DFT results

| compound | system | functional | remark | result |
|---|---|---|---|---|
| amorphous HfO2 with 6.7 OH per nm² | reaction [C3H7O]* + Hf(NMe2)4 → NMe2* + [C3H7O]Hf(NMe2)3 (Hf(NMe2)4 = tetrakis(dimethylamido)hafnium) at a full inhibitor layer of isopropanol (bound by iPrOH + OH* → C3H7O* + H2O; 5.0 per nm²), 1.19 nm² cell | rev-vdW-DF2//r2SCAN+rVV10 | not checked against measurements; from a constrained structure, not a true saddle; one patch of a glass that a learned potential made; the top may be a constrained point on the way into the layer | transition-state energy relative to the separated reactants 1.92 eV |
| product state of O-H* + Ru(C₆H₆)(chd) → O-Ru(C₆H₆)(chd·H)* on a-Al₂O₃ at 7.2 OH nm⁻² | reaction Ru(C6H6)(chd·H)* + H2 → Ru(chd·H)(H2)* + C6H6 (with the co-reactant's H-H bond parted), lateral cell area: 1.11 nm² | optB88-vdW//r2SCAN+rVV10 | not checked against measurements; a higher saddle may lie on the way; a lower path may exist; one patch of a glass that a learned potential made; the slab has a lower form | activation energy from the adsorbed state 0.95 eV; transition-state energy relative to the separated reactants 0.80 eV |
| clean TiN (100) facet | H2O adsorbed on a full inhibitor layer of butylphosphonic acid (bound by BuPO3H2 → PC4H10O3* + ½ H2; 5.6 per nm²), lateral cell area: 1.78 nm² | r2SCAN+rVV10 | this method missed its lab check on layers' densities and losses; its electronic state is in doubt | ΔE_ads for the molecularly adsorbed state (negative = stable) -0.15 eV |
| Mo native oxide, modeled as a-MoO₃ with 4.1 OH/nm² | reaction O-H* + Ru(EtCp)(dmpd) → O-Ru(dmpd)* + EtCpH (Ru(EtCp)(dmpd) = (2,4-dimethylpentadienyl)(ethylcyclopentadienyl)ruthenium), 1.46 nm² surface unit cell, gas-phase pressure of 10 Pa | transition-state theory on rev-vdW-DF2//r2SCAN+rVV10 | this method missed its lab check on sticking probabilities; a spin crossing wasn't calculated; an approximate top, which may be no true saddle; an electron probably moves on adsorption; its electronic state is in doubt; one patch of a glass that a learned potential made; the adsorbed molecule is an ion; the path was followed in a higher electronic state; with estimated vibrations | log10 of the rate constant from the adsorbed state in s⁻¹ at 250 °C -0.8 |
| Si₀.₅Ge₀.₅(100) with OH on each dimer's Si and H on its Ge, on alternate sides of the row | reaction Ru(tmm)(CO)3 → Ru(tmm)(CO)2* + CO (Ru(tmm)(CO)3 = tricarbonyl(trimethylenemethane)ruthenium) at a full inhibitor layer of (dimethylamino)trimethylsilane (bound by SiMe3(NMe2) + H* → SiC3H9* + C2H7N; 3.3 per nm²), less one molecule per cell,, lateral cell area: 1.22 nm² | rev-vdW-DF2//r2SCAN+rVV10 | not checked against measurements; one random arrangement of the alloy | ΔE_r for non-interacting reactants going to non-interacting products 1.10 eV |
| clean Ru(0001) surface | reaction Co(iPr-amd)2 → C16H33CoN4* + H* (by C-H scission; Co(iPr-amd)2 = bis(N,N'-diisopropylacetamidinato)cobalt), 1.57 nm² surface unit cell, gas-phase pressure of 10 Pa | transition-state theory on r2SCAN+rVV10 | this method missed its lab check on sticking probabilities; assumes that the H is carried off; the adsorbed molecule has a nearly broken bond | log10 of the site-normalized net reaction rate in s⁻¹ at 150 °C, with competing channels neglected 4.1; log10 of the site-normalized net reaction rate in s⁻¹ at 250 °C, with competing channels neglected 4.1; log10 of the site-normalized net reaction rate in s⁻¹ at 350 °C, with competing channels neglected 4.1; log10 of the site-normalized net reaction rate in s⁻¹ at 450 °C, with competing channels neglected 4.0 |
| clean W(110) surface | dicarbonyl(methylcyclopentadienyl)(nitrosyl)molybdenum adsorbed on a full inhibitor layer of aniline (bound by aniline → C6H6N* + ½ H2; 2.7 per nm²), less one molecule per cell,, lateral cell area: 1.48 nm² | rev-vdW-DF2//r2SCAN+rVV10 | not checked against measurements | ΔE_ads for the molecularly adsorbed state (negative = stable) -0.91 eV |
| clean Cu(111) surface | bis(ethylcyclopentadienyl)ruthenium adsorbed on a full inhibitor layer of 1-hexene (bound by BuCHCH2 → C6H11* + ½ H2; 2.7 per nm²), lateral cell area: 1.48 nm² | r2SCAN+rVV10 | - | closest approach of the molecule's C to any inhibitor H atom 2.55 Å; vertical distance of the precursor's Ru above the undisturbed layer's highest heavy atom 1.5 Å; q_Bader of the adsorbed molecule 0.00 e |
| clean Mo(110) surface | reaction Si(NCO)4 → Si(NCO)3* + NCO* at a full inhibitor layer of (dimethylamino)trimethylsilane (bound by SiMe3(NMe2) → SiC5H14N* + ½ H2; 2.0 per nm²), less one molecule per cell,, lateral cell area: 1.54 nm² | rev-vdW-DF2//r2SCAN+rVV10 | not checked against measurements | reaction energy from the separated reactants to the adsorbed products -4.47 eV |
| non-crystalline SiO₂ with 4.1 surface OH groups per square nanometer | reaction O-[C3H9Si]* + AlHMe2 → O-AlHMe* + [C3H9Si]Me (AlHMe2 = hydridodimethylaluminium) at a full inhibitor layer of (dimethylamino)trimethylsilane (bound by SiMe3(NMe2) + H* → SiC3H9* + C2H7N; 2.8 per nm²), 1.45 nm² surface unit cell, gas-phase pressure of 10 Pa | transition-state theory on optB88-vdW//r2SCAN+rVV10 | not checked against measurements; one patch of a glass that a learned potential made; the slab has a lower form; with estimated vibrations | log10 of the site-normalized net reaction rate in s⁻¹ at 150 °C, with competing channels neglected -9.5; log10 of the site-normalized net reaction rate in s⁻¹ at 250 °C, with competing channels neglected -8.1; log10 of the site-normalized net reaction rate in s⁻¹ at 350 °C, with competing channels neglected -7.1 |
| clean Pt(111) surface | reaction Ru(tmm)(CO)3 → C7H5O3Ru* + H* (by C-H scission; Ru(tmm)(CO)3 = tricarbonyl(trimethylenemethane)ruthenium) at a full inhibitor layer of butanal (bound by butanal → C4H7O* + ½ H2; 5.4 per nm²), 1.67 nm² surface unit cell, gas-phase pressure of 10 Pa | transition-state theory on optB88-vdW//r2SCAN+rVV10 | not checked against measurements; a higher saddle may lie on the way; an unconfirmed saddle; the inhibitors move aside, over an unknown barrier; the reference layer relaxed to a lower form; with estimated vibrations | Arrhenius activation energy of the reaction from the adsorbed state at 250 °C 3.41 eV; log10 of the rate constant from the adsorbed state in s⁻¹ at 250 °C -21.1; common logarithm of the rate coefficient for the reverse process (per second) at 250 °C 5.4; base-10 logarithm of the reactive sticking coefficient, 250 °C -34.6 |
| disordered RuO2 layer on Ru(0001), with 3.8 OH per nm² (a model of ruthenium's native oxide) | MoCl5 adsorbed on a full inhibitor layer of aniline (bound by aniline + OH* → C6H6N* + H2O; 3.8 per nm²), 1.57 nm² cell | r2SCAN+rVV10 | not checked against measurements; one patch of a glass that a learned potential made; the adsorbed precursor is ionized, so this holds only at about one per cell | ΔE_ads for the molecularly adsorbed state (negative = stable) -1.12 eV |